First-principles data

Formula, Space group, Functional, Average volume per atom [A^3/atom]
In4NP2Bi, Pmm2, DFT-r2SCAN, 25
Ni2HfGe2, I4/mmm, SCAN, 14